DFT results

rhombohedral RhRuSr2O6 in #148; r²SCAN50 (remark: doubtful); theoretical widest gap near the Fermi level 4.704 eV; theoretical gap between filled and empty levels 4.704 eV
tetragonal PH4I in #129, substitutional tin on the phosphorus site (SnP), 1 in 8; PBEsol+SOC; theoretical widest gap near the Fermi level 3.343 eV; theoretical gap between filled and empty levels 0.000 eV